Computed values

luzonite Ga0.75Al0.25As, Pb_Ga center, alloy with ordered site occupancies / DD-RSH-CAM / nearest-neighbour Pb–As distance, charge state +1: 2.64 angstrom / Pb displacement from the ideal lattice site, charge state +1: 0.00 angstrom / nearest-neighbour Pb–As distance, charge state 0: 2.72 angstrom / Pb displacement from the ideal lattice site, charge state 0: 0.02 angstrom / nearest-neighbour Pb–As distance, charge state -1: 2.78 angstrom / Pb displacement from the ideal lattice site, charge state -1: 0.52 angstrom